With r2SCAN+rVV10, we obtain for a freestanding (111)-oriented monoclinic ZrO2 (P21/c) thin film with a thickness of 6 cation layers (1 substitutional Sr (Zr site, second cation layer) and 1 V_O per 49 Å² supercell, clean slab) (remark: not checked against measurements; includes a lasting rearrangement of the host) an average effective coordination number of Sr of 6.7, an average Sr bond length of 2.521 Å, an average q_Bader(Sr) of 1.63 e, a d_min(Sr–V_O) of 3.57 Å and an average bond vector change in regions remote from the dopants of 0.05 Å.
Calculations on an O atom (bonded to 1 Ga and 3 Zn; 3.51 Å from the defect) at interstitial H (charge -1; as a hydroxyl; nearest metals Ga at 2.4 Å, Zn at 2.6 Å, Zn at 2.7 Å, Zn at 2.8 Å and Zn at 2.8 Å) in amorphous Ga-Zn oxide (Ga:Zn = 1:5) with r2SCAN (remark: such values missed their lab check; a learned potential made the glass; metals trap two of the electrons, and in HSE06 such forms are almost never as stable as charge +1; includes a lasting rearrangement of the glass; the sign means little, as η is near 1) yield a C_Q (e²qQ/h) of ¹⁷O of -2.66 MHz and an electric-field-gradient (EFG) asymmetry η of 0.97.
Calculations on the etch step H(g) → H (on the site's neighbour Ge), with the surface's Ge-Ge parted (the first reaction of H• near the Ge-Ge back bond of (*Ge)(*Si)GeH2; once the site has reacted with 1 H2) on Si0.5Ge0.5(100)(2×1) with two H per dimer (one on each atom) (near the site: one Ge that starts bonded to Si at 2.39, Ge at 2.43, Ge at 2.44 and Ge at 2.45 Å, 1.22 nm² cell) with HSE06-D3(BJ)//r2SCAN+rVV10 with a ωB97M-V cluster correction (remark: not checked against measurements; one random arrangement of the alloy) yield an E_rxn (product minus isolated reactants) of -0.86 eV.
Calculations on Ge–O bond cleavage in GeH(SiH3)2-OH (a cluster model of SiGe) by H2O2 in aqueous solution with the reagent's O–O bond left intact (extra explicit H2O: 3, etchant: 1 mol/L, pathway: direct, no adduct) with ωB97M-V/SMD//B3LYP-D4 (remark: this method missed its lab check) yield an electronic complexation energy (reactant complex minus separated reactants) of -32.1 kJ mol⁻¹, an electronic energy of the transition state relative to the separated reactants (Ge-O forms, Ge-O breaks and 4 H transfers) of 40.1 kJ/mol and a ΔE_el(separated reactants → product complex) of -33.4 kJ mol⁻¹.
Calculations on the aqueous hydrolysis of the silicon model compound Si(SiH3)(OH)2-SiH3 at the Si-Si bond (microsolvated by 6 additional waters, in pure water, associative channel) with LC-ωPBE-D3(BJ)/SMD//B3LYP-D4 (remark: this method missed its lab check) yield a reactant-complex free energy at 25 °C, referenced to the free reactants of 10.0 kJ mol⁻¹, a Gibbs energy change from the separated reactants to the first intermediate (adduct) at 25 °C of 77.8 kJ mol⁻¹, a Gibbs free energy of TS2 (Si–Si bond cleavage) relative to the separated reactants at 25 °C of 92.6 kJ mol⁻¹, a ΔG of the second intermediate vs. separated reactants (bond broken, new group bound to the center, 25 °C) of 75.2 kJ mol⁻¹, a ΔG‡ for H transfer via TS3 measured from the separated reactants at 25 °C of 73.2 kJ mol⁻¹ and a ΔG of the product complex vs. separated reactants (25 °C) of -89.5 kJ mol⁻¹.
With one-shot HSE06 on r2SCAN+rVV10 orbitals and geometries, we obtain for an isolated slab with 6 metal-atom layers built from bulk ferroelectric Pca21 ZrO2 in the (100) orientation (neodymium substituted for zirconium in the second cation layer, 2 Nd and 1 oxygen vacancy per 51 Å² (1×2) cell, bare surfaces, polar axis along c) (remark: the same calculation in r2SCAN+rVV10 missed its lab check; the doped film is only metastable with the dopants in the middle) an energy of segregation from the centre of the film (negative if favourable) of -0.070 eV per Nd.
Calculations on a C atom (in C6H18N3V; bonded to 3 H and N; one of 6 alike) of the adsorbed product of the step Si-H* + V(NMe2)4 → Si-V(NMe2)3* + HNMe2 on Si(100)-(2×1), with one H on each dimer atom (coverage 0.85 per nm²) with r2SCAN+rVV10 (remark: the product may have lower forms) yield a shortest C-H bond distance of 1.09 Å, a C-H bond length (max) of 1.10 Å, a r(C-N) of 1.44 Å and a height along the surface normal, measured from the adsorbate-free slab's topmost heavy atom of 4.3 Å.
Calculations on H in an interstitial position in cubic BAs (net magnetization 1 μB (q = 0), 0 μB (q = -1), metastable geometry for q = 0) with HSE06 yield an ε(0/-1) − E_v of 0.66 eV and an E_c − ε(0/-1) of 1.16 eV.
With r2SCAN+rVV10, we obtain for the etch step NF3(g) → F (on 1 Ga) + NF2 (on 1 Sb) (NF3 breaking its N-F bond) on clean GaSb(110) surface (in-plane cell area of 1.58 nm²) (remark: its k-points omit Γ, so the gap may be too wide) an E_HOMO − E_vac of the slab before reaction of -5.12 eV and a slab conduction band minimum (CBM) including surface states, relative to vacuum, before reaction of -3.79 eV.
With TASK, we obtain for a C dangling bond (backed by three Si, a C adatom over a second-layer C) with added F near the interface of nitrided SiO2 on the polar faces of 4H-SiC (Si-face (0001) 4H-SiC/nitrided a-SiO2 interface 1, 0.4 Å on the SiO2 side) (remark: one site in one model; one charge is only metastable; a lower structure may be missing; the same calculation in HSE06 missed its lab check) a Fermi level above the 4H-SiC VBM at which charge states +2 and 0 have equal formation energy of -0.70 eV and a Fermi level above the 4H-SiC VBM at which charge states +1 and 0 have equal formation energy of -2.30 eV.
Calculations on perovskite SrTiO3 with 1 Ba for Sr and 1 Hf for Ti in 8 formula units (one quasi-random cell, stress-free, space group R3, pseudocubic axes a ≤ b ≤ c, single domain at 0 K and fixed strain) with PBEsol (remark: the same calculation in r2SCAN+rVV10 missed its lab check; the cell is polar, so this may be a frozen ferroelectric's response; omits the quantum motion that keeps real SrTiO3 non-polar) yield a lowest eigenvalue of ε(0) of 63.7, an intermediate principal static dielectric constant of 101 and a maximum static dielectric eigenvalue ε_max of 101.
With transition-state theory with Eckart tunneling on ωB97M-V//ωB97X-D3(BJ), we obtain for the gas-phase reaction MoH2Cp2 + SiH(NH2)3 → MoH3Cp + Si(NH2)3(cyclo[CHCHCHCHCH]) (second reactant: a molecular model of a hydride on nitride; surface modeled: silicon nitride) (remark: not checked against measurements; another of the model's groups binds in the highest saddle, which may lie too low; needs a change of spin, so may be far slower) a log10 of the high-pressure-limit rate constant (cm³ molecule⁻¹ s⁻¹) for the singlet pathway at 100 °C of -47.7, a log10 of the high-pressure-limit rate constant (cm³ molecule⁻¹ s⁻¹) for the singlet pathway at 200 °C of -39.6, a log10 of the high-pressure-limit rate constant (cm³ molecule⁻¹ s⁻¹) for the singlet pathway at 300 °C of -35.5 and a log10 of the high-pressure-limit rate constant (cm³ molecule⁻¹ s⁻¹) for the singlet pathway at 400 °C of -32.5.
Calculations on O interstitial near the amorphous HfO2/amorphous In3GaZn2O8 interface (layer: amorphous HfO2, distance from interface 1: 5.1 Å, bonded atoms: 2 Hf + 1 O (charge 0), 3 Hf (charge -2)) with r2SCAN (remark: one site in one model; includes a wider rearrangement of the stack; the same calculation in HSE06 missed its lab check) yield an effective electron correlation energy, U_eff, of the defect in charge state -1 of 0.07 eV.
With binary-encounter-Bethe (BEB) theory on G0W0 levels//ωB97X-D3(BJ), we obtain for gaseous MoF6 (name: molybdenum hexafluoride) (remark: not checked against measurements) a maximum of the total ionization cross section σ_ion(E) for electron collisions of 10.8 Å² and a peak position of the electron-impact ionization cross section of 120 eV.
With PBEsol, we obtain for Nb_6 on clean tetragonal W2N(001) (β-Mo2N structure) (lowest-energy geometry found, no chemical reaction with the support) (remark: the same calculation in r2SCAN+rVV10 missed its lab check; a larger cell may hold a lower, longer shape; rests on an intact structure that is metastable against reacting with the surface; the surface is metastable, as it has a lower form) an energy gain per atom on clustering of isolated adatoms (positive if clustering is favorable) of 0.75 eV, an energy required to detach a single atom from the cluster onto the bare surface as an isolated adatom of 0.90 eV, a formation energy per atom relative to the bulk metal of 0.54 eV, a fragmentation energy into adsorbed clusters of 4 and 2 atoms of 1.21 eV and a fragmentation energy into adsorbed clusters of 3 and 3 atoms of 1.70 eV.
Calculations on N on O's site next to interstitial H in α-quartz GeO2 in P3121 (charge +1, C1 symmetry, local vibrational mode: the 3rd highest of 3, an asymmetric Ge-N-Ge stretch, in a phonon gap) with r2SCAN (remark: its lab check passed, but had no case like this) yield a ν_harm of 666 cm-1 and a localised-mode wavenumber in the harmonic approximation for ¹⁵N rather than ¹⁴N on the defect's N site of 649 cm-1.